| Crystal | Symmetry | Case | Method | Remark | DOS near E_F (about ±0.4 eV) [states/eV per atom] |
|---|---|---|---|---|---|
| NbSiP | P4/nmm | v_P^{0} defect, 24-atom cell | r²SCAN | - | 0.248 |
| W2AuAl5 | P4/mmm | - | RPBE | - | 0.278 |
| copper(II) selenide | P4/nmm | - | PBE+D3(BJ) | - | 0.668 |
| Mg3CuO4 | Pm-3m | Ga_Cu defect, 1 in 4 | vdW-DF-C09 | - | 0.142 |
| Rh4SbAs | R-3m | - | GGA-PBEsol | - | 0.414 |
| Zr2PtZn | P4mm | - | DFT-LDA | - | 0.590 |
| WSnSe4 | P-6m2 | Sb_Se defect (next to 3 W), 6.25% Sb | GGA-PBEsol | doubtful: the average over energy may be far from the value at the Fermi level itself, and can even change the other way | 0.337 |
| BiMoN3 | - | ultrathin sheet | DFT-LDA | - | 0.173 |